DFT results

formula; space group; case; functional; remark; result
Y3Sb2Se; P-3m1; (11-20) surface, 8.5 Å film; N12; -; density of states within about 0.2 eV of the Fermi energy 0.456 states/eV per atom
Ir₄Pt₅(1 0 0); I4/mmm; 8.2 Å thick; DFT (r2SCAN); -; density of states within about 0.2 eV of the Fermi energy 1.447 states/eV per atom
Ni₃Au₂In₂(0001); R3̄m; 6.7 Å thick; hybrid DFT (HSE06); doubtful; density of states within about 0.2 eV of the Fermi energy 0.383 states/eV per atom
MnB₄; -; thin film exposing the (010) face, ≈11 Å thick, B → Ga substitution at the outermost B sites; DFT (r2SCAN); doubtful; "density of states within about 0.2 eV of the Fermi energy 0.223 states/eV per atom; near-EF spin polarization 32.94 %; highest spin magnetic moment among all atomic sites 0.817 μ_B"
SrCoGe₂(112̄0); R3̄m; 8.0 Å thick; DFT-PBEsol; -; density of states within about 0.2 eV of the Fermi energy 0.859 states/eV per atom
PtSbAs(0 0 1); P2₁/c; 9.4 Å thick; DFT (r2SCAN); -; density of states within about 0.2 eV of the Fermi energy 0.339 states/eV per atom
CaIrCoSi₂(1 0 0); I4̄m2; 4.0 Å thick; hybrid DFT (HSE06); -; "density of states within about 0.2 eV of the Fermi energy 0.348 states/eV per atom; near-EF spin polarization 12.43 %; highest spin magnetic moment among all atomic sites 1.809 μ_B"
Hf₂Zn₂Ga(1 1 0); Cmmm; 8.0 Å thick; r2SCAN+SOC; -; density of states within about 0.2 eV of the Fermi energy 0.798 states/eV per atom